Computed values

* clean Si-Co-Si trilayer-terminated CoSi₂(111), O atom (bonded to Mo, and to Si of the surface) of intact adsorbed MoOCl4, coverage 0.91 × 10¹⁴ cm⁻²: RPBE ΔSCF on r²SCAN+rVV10 geometries (remark: not checked against measurements; partly dissociated, with a bond stretched by over 18%; at best metastable, as a reacted form is lower) O 1s BE shift (after adding the work function of the surface without adsorbates, reference: O attached to Mo in MoOCl₄ vapor) -3.90 eV
* N on O's site near the interface of Al2O3 on Al0.25Ga0.75N(0001), 2.9 Å into the amorphous Al2O3 from interface 2, the N face, (000-1), of Al0.25Ga0.75N against Al2O3, at a site bonded to 3 Al: HSE06 (remark: one site in one model; this method missed its lab check) Et − Ev (0/-1), Al₀.₂₅Ga₀.₇₅N 1.89 eV, CTL (0/-1) depth below the Al₀.₂₅Ga₀.₇₅N CBM 1.82 eV, thermodynamic charge-state transition energy (0/-1) measured from the valence band top of amorphous Al₂O₃ 2.69 eV, thermodynamic transition level (0/-1), energy below the conduction band minimum of amorphous Al₂O₃ 2.74 eV
* wurtzite indium mononitride, Ta on the In site, charge state +2, free-carrier scattering neglected, defect concentration 1 × 10²⁰ cm⁻³, directionally averaged: PBEsol (partly with r²SCAN force constants) + T-matrix and Boltzmann transport (remark: the same calculation in r2SCAN missed its lab check on dopants that give free carriers; the defect's scattering is probably a little low; from a small supercell, whose images affect the defect strongly; the host's gap nearly or wholly closes in this functional) lattice thermal conductivity κL at 200 K 98.4 W m⁻¹ K⁻¹, lattice thermal conductivity κL at 400 K 51.3 W m⁻¹ K⁻¹, lattice thermal conductivity κL at 600 K 34.6 W m⁻¹ K⁻¹
* β-Si₃N₄(0001) with surface densities of 6.0 nm⁻² for NH₂ and 6.0 nm⁻² for NH, band of the symmetric N-H stretch of weakly hydrogen-bonded NH2 bonded to Hf and Si (the higher in wavenumber of 2 such; one mode per cell) at the reacting site after the step N-HfCl2(NH2)* + NH3 → N-HfCl(NH2)2* + HCl (earlier: HfCl4 binds at N-H and loses Cl as HCl, then NH3 replaces the grafted group's Cl with NH2, releasing HCl), in-plane cell area of 1.5 nm²: PBEsol (remark: such values missed their lab check in r2SCAN+rVV10; the product may have lower forms) harm. freq. 3399 cm⁻¹
* Y,F-codoped polar orthorhombic Hf₀.₅Zr₀.₅O₂ (Pca2₁) with Y on 12.5% of cation sites and F on 6.25% of anion sites, fully relaxed, one Hf₁₄Zr₁₄Y₄O₆₀F₄ SQS, uniform shift-across (SA) switching path through Pbcm, O passing through the cation planes: r²SCAN+rVV10 volume per cation at the transition state 33.68 Å^3, computed band gap Eg (at the transition state) 4.52 eV
* gaseous CoBr(CO), name: bromo(carbonyl)cobalt: binary-encounter-Bethe (BEB) theory on G0W0 levels//ωB97X-D3(BJ) (remark: not checked against measurements) σ_max (total electron-impact ionization) 10.8 Å², electron energy E_max at peak ionization cross section 86 eV
* amorphous Hf2Si2O5N2, reaction Hf-O + HCl → Hf-Cl + H-O of one molecule with one Hf-O bond, at one 2.24 Å bond picked for a low transition state, with the attacked Hf bonded to 3 O and 2 N, and the leaving O to 1 Si and 2 Hf at angles of 110° and 112° to the bond, before the molecule comes: r²SCAN+rVV10 (remark: a learned potential made the glass) net atomic charge on the attacked Hf (Bader) 2.42 e, leaving O Bader charge -1.52 e
* wurtzite gallium mononitride (P6₃mc), pair made of F at an interstitial site and Cd on the Ga site, charge -1, spin 1/2, about C1 symmetry, nucleus: Cd with 4 N at 2.15 to 2.52 Å and 1 F at 2.37 Å, part of the defect, 2.52 Å from the atom with the most spin: HSE06 (remark: the isotropic part lacks core polarization) smallest-magnitude principal value of the ¹¹¹Cd hyperfine tensor 154 MHz, principal component of the ¹¹¹Cd A tensor intermediate in absolute value 217 MHz, principal component of the ¹¹¹Cd A tensor largest in absolute value 222 MHz
* amorphous ternary oxide containing indium and zinc in a mole ratio of 1 to 1, H atom (of a hydroxyl; nearest O at 0.986 and 1.68 Å; its O has Zn at 2.18 Å (which has 5 O), In at 2.24 Å (5 O), In at 2.25 Å (5 O)) at interstitial H (charge +1; as a hydroxyl; nearest metals Zn at 2.3 Å, Zn at 2.3 Å, Zn at 2.6 Å, In at 2.6 Å and In at 2.8 Å): r2SCAN (remark: such values missed their lab check, which had only other elements; a learned potential made the glass) electric quadrupole coupling constant C_Q of the ²H nucleus 0.223 MHz, asymmetry ηQ of the quadrupole coupling tensor 0.03
* bare Ir(111), ordered monolayer of the thiol C6H5F9S (R-SH → RS* + ½ H2, R = 1H,1H,2H,2H-perfluorohexyl), 3.14 molecules per nm², 2 per cell: rev-vdW-DF2 (remark: this kind of calculation missed its lab check) adlayer thickness from the outermost atom of the uncoated surface to that of the adsorbates, disregarding hydrogen 8.6 angstrom
* amorphous InGaZnO4 of low density (5.53 g/cm³), O atom (bonded to 1 In, 1 Ga and 2 Zn; 3.14 Å from the defect) at an O vacancy with one H 2.7 Å away (charge -1; as H on metal; the missing O was bonded to 2 In and 1 Zn; the metals nearest to the vacant site are Zn at 1.7 Å, In at 1.7 Å, In at 2.3 Å, Zn at 3.2 Å and In at 3.3 Å): r2SCAN (remark: such values missed their lab check; a learned potential made the glass; metals trap two of the electrons, and in HSE06 such forms are almost never as stable as charge +1; the sign means little, as η is near 1) ¹⁷O quadrupole coupling constant (C_Q) 4.16 MHz, asymmetry ηQ of the quadrupole coupling tensor 0.91
* pristine (1̄11) facet of m-HfO₂, C atom (in C3H5O2; bonded to 3 H and C) of reacted EtCOOH (split into C3H5O2 (on Hf) and H (on O)), coverage 0.76 × 10¹⁴ cm⁻²: r²SCAN+rVV10 (remark: other products may be lower) length of the C–H bond 1.09 angstrom, C-C bond distance 1.52 angstrom, height h above the top non-H atom of the adsorbate-free slab 2.8 angstrom
* step SiCl₃* → SiCl₂* + Cl* on Si-precovered CsCl-type RuSi(110) (Ru/Si termination, 14.4 Si nm⁻²), in-plane cell area 0.97 nm²: rev-vdW-DF2 silicon-chlorine distance in the activated complex (bond being broken) 2.45 angstrom, magnitude of the imaginary vibrational wavenumber at the saddle point, slab kept rigid 38 cm⁻¹, q_ads(TS), net Bader charge -0.54 e, E_ZPE(TS) − E_ZPE(IS) -0.03 eV
* the reaction Ti(CH3)Cl3* + H* → TiCl3* + CH4* on Si/Ti-terminated C54-TiSi2(131) (axes a < b < c): harmonic transition-state theory on optB88-vdW//rev-vdW-DF2 (remark: the same calculation in rev-vdW-DF2 missed its lab check on barriers) log10(kf/s⁻¹) at 200 °C, per site at unit coverages 4.9, log10(kf/s⁻¹) at 300 °C, per site at unit coverages 6.4, log10(kf/s⁻¹) at 400 °C, per site at unit coverages 7.4, log10 of the backward rate constant in site⁻¹ s⁻¹ at 300 °C and unit coverages -5.5
* a shorted capacitor of wurtzite AlN (0001) between O-ended RuO2(101) electrodes, 8 cation planes thick, rutile RuO2 strained to fit the film, single domain, polarized from bottom to top, with one N vacancy in the outermost layer at the bottom interface, one per 50 Å², neutral cell, planes counted from the interface that the polarization points away from: r²SCAN+rVV10 (remark: not checked against measurements; an electrode reconstructed; the defect may be spread over several sites) N(EF) in cation plane 1 0.0071 per eV per cation, N(EF) in cation plane 2 0.00091 per eV per cation, N(EF) in cation plane 3 0.00011 per eV per cation, N(EF) in cation plane 4 1.6e-05 per eV per cation, N(EF) in cation plane 5 3.6e-05 per eV per cation, N(EF) in cation plane 6 0.00025 per eV per cation
* elemental iron (Im3̄m), pure shear stress on the (112) plane in the [111̄] direction: r2SCAN (remark: functionals differ widely for this metal) shear stress based on instantaneous area at a shear strain γ of 1.4% 0.69 GPa, shear stress based on instantaneous area at a shear strain γ of 3.5% 1.61 GPa, shear stress based on instantaneous area at a shear strain γ of 7% 2.55 GPa, shear stress based on instantaneous area at a shear strain γ of 10.5% 4.81 GPa, shear stress based on instantaneous area at a shear strain γ of 14% 7.29 GPa, shear stress based on instantaneous area at a shear strain γ of 17.5% 9.57 GPa
* tantalum monoarsenide (I4₁md), free-standing 1.17 nm thick (001) film, 8-atomic-layer slab, asymmetric termination, ordered O adsorption on the Ta-terminated top side at a coverage of 8.4 × 10¹⁴ atoms/cm²: PBEsol + non-self-consistent spin-orbit coupling on rescaled r²SCAN geometries Fermi-level DOS normalized per conductor atom 0.298 states/(eV atom)
* amorphous 1:2:1 indium-gallium-zinc oxide, In atom (bonded to 7 O; to 6 O without the defect; 3.96 Å from the defect) at an O vacancy holding two H (charge 0; as two H on metals; the missing O was bonded to 2 Ga and 1 Zn; nearest metals Ga at 1.7 Å, Zn at 2.6 Å, Ga at 2.6 Å, Ga at 3.1 Å and Ga at 3.1 Å): r2SCAN (remark: such values missed their lab check, which had only other elements; a learned potential made the glass; includes a lasting rearrangement of the glass) ¹¹⁵In quadrupolar coupling constant C_Q -157 MHz, asymmetry ηQ of the quadrupole coupling tensor 0.76
* Ru(0001) covered by a quarter monolayer of hcp-hollow O in a (2×2) structure, band of the umbrella of CH3 bonded to Pt (the higher in wavenumber of 2 such; one mode per cell) at the reacting site after the step Pt(MeCp)Me3 → C9H15Pt* + H* (Pt(MeCp)Me3 dissociates at a C-H bond of the ring's methyl), in-plane cell area of 1.0 nm²: rev-vdW-DF2 (remark: such values missed their lab check in r2SCAN+rVV10; the product may have lower forms) harm. freq. 1245 cm⁻¹
* α-cristobalite SiO2(101) with 4.9 single silanols per nm², etch step (*NH)Si(CH3)3 + HF(g) → *NH2 + SiF(CH3)3(g) (HF breaking the last Si-N back bond), 1.63 nm² cell: r²SCAN+rVV10 length of the newly formed N–H bond in the product 1.02 angstrom
* amorphous Ga-Zn oxide (Ga:Zn = 1:2), Zn atom (with a share of the trapped electrons; neighbours O at 1.94, 2.08 and 2.15 Å; nearest metal Zn at 2.46 Å; 4.96 Å from the defect) at interstitial H (charge -1; as a hydroxyl; nearest metals Zn at 2.4 Å, Zn at 2.4 Å, Zn at 2.7 Å, Zn at 2.9 Å and Ga at 3.3 Å): r2SCAN (remark: not checked against measurements; a learned potential made the glass; metals trap two of the electrons, and in HSE06 such forms are almost never as stable as charge +1; includes a lasting rearrangement of the glass; without the cell's charged background, about 0.2 eV higher per unit of positive charge; with the core hole its sign may differ) initial-state Zn 1s core-level shift (CLS) from the mean Zn binding energy in the defect-free film 0.70 eV, change in the atom's initial-state Zn 1s binding energy on introducing the defect 0.67 eV
* sapphire (aluminum(III) oxide), Ru at an interstitial site, charge +1, spin 1/2, about Ci symmetry, nucleus: Al with 6 O at 1.84 to 1.97 Å, 3.67 Å from the atom with the most spin, mean of 2 alike: HSE06 N↑ − N↓ in the atom's Voronoi cell 0.001 electrons
* gas-phase dissociative ionization e⁻ + Cu(nacnac)(C2H4) → Cu(nacnac) + C2H4⁺ + 2 e⁻, nacnac: N,N'-dimethyl-2,4-pentanediiminato: B2GP-PLYP-D3(BJ)//ωB97X-D3(BJ) (remark: not checked against measurements) thermodynamic threshold energy at 0 K 11.76 eV
* SiH₃(NiPr₂) adsorbed on the clean Cu₂O(111) surface, undissociated, 0.81 molecules/nm²: RPBE-D3//r²SCAN+rVV10 (remark: not checked against measurements; at best metastable, as a reacted form is lower in r2SCAN+rVV10) binding energy to the surface (negative if bound) -1.54 eV
* [Zr(OH)₄(H₂O)₂](aq) + C₉H₇NO ⇌ [Zr(C₉H₆NO)(OH)₃(H₂O)](aq) + 2 H₂O, ligand, in any protonation state: 8-hydroxyquinolinate: r²SCAN-D4/SMD//B3LYP-D4 with no outer waters (remark: not checked against measurements, and ωB97M-V/SMD's mean absolute error on binding constants is 9.3 log units) decadic logarithm of Keq at 25 °C 7.4
* amorphous 2:3:1 indium-gallium-zinc oxide, O atom (neighbours Ga at 1.83 Å (which has 4 O), Ga at 1.86 Å (5 O), Zn at 2.24 Å (4 O)), quenched sample no. 2, free of defects, convolved with a 1 eV broadening function, energies calibrated on the observed peak of ZnO: r²SCAN with a full core hole (remark: not checked against measurements; a learned potential made the glass) maximum cross-section σ_max of the 1st of 2 O K-edge absorption peaks 1.11 Mb, cross section at the 2nd of 2 maxima in the O K-edge NEXAFS 1.03 Mb
* amorphous 2:1:3 indium-gallium-zinc oxide, Zn atom (neighbours O at 1.98, 2.00, 2.08 and 2.14 Å; H at 1.87 Å; nearest metal In at 2.92 Å; 1.86 Å from the defect) at interstitial H (charge -1; as H on metal; nearest metals Zn at 1.9 Å, In at 1.9 Å, Zn at 2.1 Å, Zn at 2.2 Å and In at 3.4 Å): LAK ΔSCF on r²SCAN geometries (remark: not checked against measurements; a learned potential made the glass; usually not the lowest form at this charge; includes a lasting rearrangement of the glass; without the cell's charged background, about 0.2 eV higher per unit of positive charge) core-electron binding energy shift ΔCEBE of Zn 2p from the Zn mean in the defect-free film 0.03 eV
* Si₃H₈(a) → SiH₃SiH₂(a) + SiH₃(a) on Si-terminated Mo₃Si(110) with 3.0 adsorbed CO per nm², in-plane cell area 1.35 nm²: RPBE//rev-vdW-DF2 (remark: not checked against measurements; it may split as it lands; an adsorbate has partly split) energy change of the surface reaction, each species adsorbed on its own -1.02 eV
* amorphous ternary oxide containing gallium and zinc in a mole ratio of 1 to 1, O atom (bonded to 4 Zn at 1.89 to 2.03 Å), undefected host, quenched structure no. 3: HSE06 on r²SCAN geometries (remark: such values missed their lab check; a learned potential made the glass) ¹⁷O quadrupole coupling constant (C_Q) -1.49 MHz
* 4H-carborundum, pair made of Sc on the Si site and Cl on the C site, 4H polytype, charge +1, spin 1/2, on the quasi-cubic site of C and the quasi-cubic site of Si, about Cs symmetry, nucleus: Si with 4 C at 1.88 to 1.90 Å, 3.31 Å from the atom with the most spin: HSE06 (remark: the isotropic part lacks core polarization) smallest-magnitude principal value of the ²⁹Si hyperfine tensor -80.0 MHz, intermediate-magnitude principal value of the ²⁹Si hyperfine tensor -80.2 MHz, largest-magnitude principal component of A(²⁹Si) -86.5 MHz
* tantalum(IV) carbide (Fm3̄m), P trapped at a vacancy of Ta, phosphorus absorbed from gaseous P2 at a site bordered by 3 C, counting the cost of creating the vacancy by moving one Ta to its elemental phase: r2SCAN (remark: not checked against measurements) E_sol (no ZPE) 3.68 eV, ZPE-corrected solution energy 3.72 eV
* single Au atom adsorbed at a close-packed step of Pt(100): transition-state theory on RPBE with r²SCAN+rVV10's prefactor (remark: the same calculation in r2SCAN+rVV10 missed its lab check on barriers; the prefactor is assumed, and may be tenfold off) kex,down per path (T = 25 °C) 3.1e-08 s⁻¹, kex,down per path (T = 100 °C) 0.00030 s⁻¹, kex,down per path (T = 250 °C) 10 s⁻¹, kex,down per path (T = 400 °C) 3300 s⁻¹